{"compound": "transition state for gas-phase oxidative addition of H2O to RhH(CO)3 to give RhH2(OH)(CO)3", "system": "singlet-state reaction", "method": "ωB97X-D3(BJ)", "magnitude of the imaginary frequency [cm-1]": 1214, "total Hirshfeld charge on the first reactant's atoms [e]": 0.20}
{"compound": "Ru self-diffusion along the coincidence interface of Ru(0001) with two sheets of graphene", "system": "matched at 13:16 surface cells, rotated by 13.9°, graphene strained by -1% and -1%", "method": "rev-vdW-DF2", "remark": "the same calculation in r2SCAN missed its lab check; an idealized interface", "migration barrier of the Ru self-interstitial (along [2-1-10]) [eV]": 1.26, "migration barrier of the Ru self-interstitial (along [01-10]) [eV]": 1.26}
{"compound": "Ge-H bond cleavage in GeH2(SiH3)-H (SiGe cluster model) by aqueous OH⁻", "system": "1 M etchant, +3 explicit H2O, direct reaction, no adduct formed", "method": "ωB97M-V/C-PCM//B3LYP-D4", "remark": "this method missed its lab check; the change with temperature is unreliable; ωB97M-V's barriers for Ge and SiGe are far above those from measured etch rates", "log10 of the Eyring rate per bond in s⁻¹ (80 °C, 1 mol/L of etchant)": -6.5}
{"compound": "low-density amorphous structure of InGaZnO4 at 4.75 grams per cubic centimetre", "system": "Zn atom (bonded to 4 O; 2.99 Å from the defect) at an O vacancy (charge 0; the missing O was bonded to 1 In, 1 Ga and 2 Zn; nearest metals Zn at 2.1 Å, Ga at 2.2 Å, In at 2.3 Å, Zn at 2.4 Å and Zn at 3.0 Å)", "method": "DFT (r2SCAN)", "remark": "not checked against measurements; a learned potential made the glass; with the core hole its sign may differ", "initial-state Zn 1s binding-energy shift (relative to its element's mean in the defect-free film) [eV]": 0.40, "initial-state Zn 1s binding-energy shift (relative to the same atom without the defect) [eV]": -0.20}
{"compound": "W5Si3", "space_group": "I4/mcm, No. 140", "system": "W-on-Si antisite defect, 8-fold site with m.2m symmetry", "method": "PBEsol + dilute-defect thermodynamics", "remark": "not checked against measurements", "effective (Arrhenius) formation energy at 300 °C (stoichiometric crystal) [eV]": 0.58, "effective (Arrhenius) formation energy at 300 °C (0.2 at.% excess Si) [eV]": 2.09, "effective (Arrhenius) formation energy at 300 °C (0.2 at.% excess W) [eV]": 0.00}
{"compound": "gas-phase reaction BH2OH → BHOH + H", "method": "r²SCAN-D4//PBE0-D3(BJ)", "remark": "not checked against measurements", "reaction enthalpy at 298 K [kJ/mol]": 413.8}
{"compound": "conversion of adsorbed CCCHCCHO and adsorbed oxygen into adsorbed CCCHCCO and adsorbed OH on Cu(111)", "method": "optB88-vdW//rev-vdW-DF2", "remark": "the same calculation in rev-vdW-DF2 missed its lab check", "activation barrier from the separately adsorbed reactants [eV]": 1.32}
{"compound": "hydroxylated monoclinic ZrO2(-111) surface (4.5 bridging OH/nm²)", "system": "C atom (bonded to 3 H and Si; one of 3 alike) of intact adsorbed SiMe3(NMe2), coverage 0.75 × 10¹⁴ cm⁻²", "method": "r²SCAN ΔSCF on r²SCAN+rVV10 geometries", "remark": "not checked against measurements; a bond of the surface opens", "core-level C 1s binding-energy shift (relative to C bonded to 3 H and Si in gaseous SiMe3(NMe2)) [eV]": -0.51, "initial-state part of the C 1s shift (relative to C bonded to 3 H and Si in gaseous SiMe3(NMe2)) [eV]": 0.60, "final-state (screening) part of the C 1s shift (relative to C bonded to 3 H and Si in gaseous SiMe3(NMe2)) [eV]": -1.11}